Simulation summary

In4Al2Ba3 in C2/m, No. 12 by r²SCAN → elastic Debye temperature 210.5 K